We ran r²SCAN+rVV10 on a hexagonal BaAgP(0001)/trigonal CaMg2As2(0001) stack and found that its work of separation is 0.75 J/m², its shortest distance across is 2.64 Å and its interface dipole is -0.41 eV.
When I4/m Ti5Te4(110) on R-3c AlF3(11-20) is calculated with r²SCAN+rVV10 with HSE06 band edges (remark: this method failed a lab check: a barrier's change between two metals on one substrate), the electron barrier is 0.86 eV and the hole barrier is 9.88 eV.